According to r2SCAN, orthorhombic Tl<sub>2</sub>Cu<sub>2</sub>SnTe<sub>4</sub>(112) surface (Ibam) has a work function of 4.78 eV.
According to r²SCAN+rVV10, monoclinic InSn<sub>2</sub>S<sub>4</sub>(20-1) surface (C2/m) has a work function of 5.19 eV.
According to PBEsol, rhombohedral Y<sub>3</sub>Rh<sub>4</sub>Hg(0001) surface (R-3m) has a work function of 4.30 eV.
According to PBEsol, monoclinic FeCoSn<sub>2</sub>(10-1) surface (P2/m) has a work function of 4.37 eV.